{"formula": "orthorhombic HfCo2Si2", "sg": "Pbcm, no. 57", "xc": "r²SCAN", "spin polarisation of the current, negative for the minority spin [%]": 53, "lowest plasma frequency of any direction [eV]": 2.47, "highest plasma frequency of any direction [eV]": 3.24, "resistivity times mean free path [10⁻¹⁶ Ω m²]": 19.5, "resistivity times mean free path, along the best axis [10⁻¹⁶ Ω m²]": 14.5, "resistivity times mean free path, along the worst axis [10⁻¹⁶ Ω m²]": 27.0}
{"formula": "Hf10Pt3B17", "sg": "Amm2", "xc": "r²SCAN", "net moment [μB per atom]": 0.00}
{"formula": "orthorhombic MgAl6SiAs8", "sg": "Pmn21, no. 31", "xc": "r²SCAN", "net moment [μB per atom]": 0.00}
{"formula": "AgTa2Se4", "sg": "Pmc21", "xc": "r²SCAN", "density [g/cm³]": 8.10, "energy above competing phases [meV/atom]": 44, "cohesive energy [eV/atom]": 4.89, "states at Fermi level [per eV per atom]": 0.07}
{"formula": "hexagonal LiNd3SiS7", "sg": "P63, no. 173", "case": "P_S", "xc": "the study of a defect (r2SCAN, against HSE06's band edges)", "defect's formation energy in mid-gap, under the growth that favours it [eV]": 1.17}
{"formula": "NaMgHf2AuB5", "sg": "P-3m1", "case": "(0001) surface", "xc": "r²SCAN", "surface energy [J/m²]": 0.37}
{"formula": "Dy2O3", "sg": "P-3m1", "experimental value": "Dy2O3 (Ia-3): density = 8.16 g/cm³", "xc": "r²SCAN", "density [g/cm³]": 9.22, "energy above competing phases [meV/atom]": 44}
{"formula": "(311)-oriented spinel Y2MgSe4 surface", "xc": "r²SCAN", "surface energy [J/m²]": 0.68}